DFT results

DFT (r2SCAN) run on CuAu-ordered Ga₂PAs (remark: doubtful) finished: CBM effective mass = 0.33 m0
PBE+D3(BJ) run on HfSeTe, nanosheet, bilayer, parallel stacking, Te over Se (remark: doubtful) finished: workfunction = 4.83 eV
DFT (PBEsol) run on HfTiC₂ [P4/mmm] finished: heat of formation = -0.91 eV atom⁻¹
DFT (r2SCAN) run on HfSnCl₈ [P1̄], superlattice with 2/2 periodicity (remark: doubtful) finished: m_h* (harmonic average over directions) = 2.026 m0
vdW-DF-cx run on MnFe2Ni [Pmmm] finished: total magnetic moment per atom = 2.01 Bohr magnetons per atom
DFT (r2SCAN) run on CoNiGeSi [Pmm2] finished: heat of formation = -0.17 eV atom⁻¹
PET-OMat-S (machine-learned potential) run on CoCu [P4/nmm], superlattice with 2/2 periodicity finished: volume = 11.3 Å^3/atom
DFT (LDA) run on InGaAl2AsP2Sb [Pm], 2 + 2 superlattice (remark: doubtful: the gap is so narrow that the bands may be inverted) finished: CBM effective mass = 0.13 m0
MACE-MPA-0+D3(BJ) (machine-learned potential) run on Bi₂SeTe₂, nanosheet, bilayer, 180° twist, Te on top of Bi finished: interlayer binding energy of the bilayer = 0.428 J m-2
PET-MAD-S 1.6 (machine-learned potential) run on LaSiGe [I4̄m2], superlattice with 1/1 periodicity finished: volume = 22.4 Å^3/atom
PBE+D3(BJ) run on WMoSe4 [P-6m2] finished: crystallographic density D_x = 8.329 g cm⁻³, average nearest-neighbor distance = 2.530 angstrom, unit-cell edge length a = 3.278 angstrom, lattice parameter c = 12.76 angstrom, mean Se–neighbor distance (3 nearest neighbors) = 2.530 angstrom
DFT (LDA) run on GeSb₂S₄, nanosheet, parallel-stacked bilayer with S directly above non-interfacial S (remark: doubtful) finished: workfunction = 6.00 eV
MACE-MPA-0 (machine-learned potential) run on GaBiSb₂Se₆ [P1], superlattice with 2/2 periodicity finished: volume = 31.7 Å^3/atom
PET-MAD-S 1.6+D3(BJ) (machine-learned potential) run on Sc₂SeTe₂, nanosheet, bilayer, 180° twist, Te on top of Se finished: interlayer binding energy of the bilayer = 0.218 J m-2
DFT (r2SCAN) run on Ag₂CuAl [P4/mmm] (remark: doubtful: it includes the strain energy of another functional's geometry) finished: heat of formation = 0.00 eV atom⁻¹
DFT (PBE) run on HfTiSi2 [P21/c], 2 + 2 superlattice finished: DOS within ~0.4 eV of E_F = 0.359 states/eV per atom
LDA (VWN) run on IrPd [P4/mmm], superlattice with 1/1 periodicity finished: DOS within ~0.4 eV of E_F = 1.291 states/eV per atom, Drude ħω_p (rms average over x, y and z) = 7.716 eV, in-plane Drude plasma frequency = 7.786 eV, ω_p ∥ c = 7.573 eV, product of resistivity and electron mean free path, averaged over directions = 4.803 10⁻¹⁶ Ω m², ab-plane ρ × λ = 4.882 10⁻¹⁶ Ω m²
HSE06@PBE run on Hf₂N₂IBr, nanosheet, bilayer, parallel stacking, I over Br finished: theoretical minimum direct band gap = 2.796 eV
MACE-MPA-0+D3(BJ) (machine-learned potential) run on HfSiC₂ [P6₃mc] finished: K_0 = 168 GPa
DFT (PBE) run on matlockite-type BaFI [P4/nmm] finished: unit-cell edge length a = 4.636 angstrom, crystallographic density D_x = 5.162 g cm⁻³, average nearest-neighbor distance = 3.009 angstrom, mean I–neighbor distance (18 nearest neighbors) = 4.068 angstrom [experiment: a = 4.66 Å (PbFCl type); BaFI (P4/nmm): density = 5.45 g/cm³ (Eu-doped)]
GW (G0W0@PBE) run on WO3 [P4/nmm] finished: theoretical VBM–CBM gap = 1.15 eV [experiment: WO3 (P21/c): band gap = 2.75 eV (crystalline)]
PBE+D3(BJ) run on NiClBr, nanosheet, bilayer, parallel stacking, Cl over Ni (remark: doubtful) finished: valence band maximum below the vacuum level = 5.51 eV
HSE06@PBE run on Zr₂SiGeO₈ [I4̄] finished: theoretical VBM–CBM gap = 6.20 eV
PBE+D3 run on Al₂PBr [Pmn2₁] (remark: doubtful: it includes the strain energy of another functional's geometry) finished: heat of formation = -0.37 eV atom⁻¹
hybrid DFT (HSE06) run on ScInAlN₃ [I4mm] finished: theoretical VBM–CBM gap = 1.96 eV
DFT (LDA) run on Sn₂CSi [P4̄m2] finished: heat of formation = 0.67 eV atom⁻¹
HSE06@PBE run on Bi₂Se₂Te, nanosheet, bilayer, 180° twist, Se on top of Te finished: theoretical VBM–CBM gap = 1.21 eV
HSE06@PBE run on Bi₂S₃, nanosheet, parallel-stacked bilayer with S directly above non-interfacial S finished: EA = 5.12 eV
HSE06@PBE run on WSeTe, nanosheet, 2L, θ = 0°, Te-over-hollow registry finished: theoretical VBM–CBM gap = 1.39 eV
DFT (PBEsol) run on CdMgTe₂ [I4̄2d] finished: heat of formation = -0.60 eV atom⁻¹
PET-OMat-S (machine-learned potential) run on TcNi [P4/mmm], 1 + 1 superlattice finished: volume = 12.5 Å^3/atom
DFT (LDA) run on MgCdZn2S4 [P3m1], 1 + 1 superlattice finished: heat of formation = -0.96 eV atom⁻¹